Calculated properties

According to PBE+D3(BJ), Hf3Ta2S2Se8 (Cm) (+2% biaxial strain in the (010) plane, other dimensions held) has a mean nearest-neighbour distance of 2.587 Å, a shortest Hf nearest-neighbour distance of 2.517 Å and a longest center-to-vertex distance in the Hf coordination polyhedron of 2.738 Å.

According to PBE+U, trigonal Rb2Sb2Fe2O7 (No. 164) has an a-axis length of 5.972 Å and a cell length c of 8.706 Å.

According to r2SCAN, monoclinic RuIrO4 (No. 14) ((001) biaxial strain, ε = -4.5%) has an a-axis length of 4.654 Å, a unit-cell parameter b of 4.654 Å, a cell length c of 5.089 Å, a ρ of 10.76 g/cm^3, a mean nearest-neighbour distance of 1.948 Å and a shortest O nearest-neighbour distance of 1.945 Å.

According to PBE, orthorhombic PbSnSTe (No. 25) ((001) biaxial strain, ε = -1%) has a strain energy per atom of 1.630 meV atom⁻¹ and a mean in-plane stress (negative in compression) of -0.838 GPa.

According to AM05, rhombohedral NiHfO3 (No. 148) (using the NiTiO3 cell parameters) has a highest spin magnetic moment among all atomic sites of 1.525 Bohr magnetons.

According to HSE06, orthorhombic HfSnO4 (No. 65) ((001) biaxial strain, ε = +0.5%) has a calculated energy band gap of 4.0 eV.

At the PBE level, cubic ordered Ba0.5Sr0.5TiO3 (No. 225) (uniaxially strained by +1% along [110], zero transverse strain) (remark: doubtful) shows a harmonic mean of the directional hole effective masses of 1.194 m_e.

At the PBE level, monoclinic ordered Hf0.5Ti0.5O2 (No. 13) (+0.5% uniaxial deformation along [001]) shows a cell volume per atom of 11 Å3/atom.